| compound | method | remark | migration barrier of the pair of substitutional Mg and a vacancy on Rh sites (along [1-10]) [eV] | migration barrier of the pair of substitutional Mg and a vacancy on Rh sites (along [11-1]) [eV] | migration barrier of the Mg interstitial or interstitialcy (along [1-10]) [eV] | migration barrier of the Mg interstitial or interstitialcy (along [11-1]) [eV] |
|---|---|---|---|---|---|---|
| Mg diffusion along the Σ3 (112)[1-10] symmetric tilt grain boundary in fcc Rh | RPBE | the same calculation in r2SCAN missed its lab check | 1.30 | 1.40 | 0.62 | 0.62 |